First-principles data

montroydite (HgO); rVV10 (remark: without LO-TO splitting); ω_max(Γ): 534 cm-1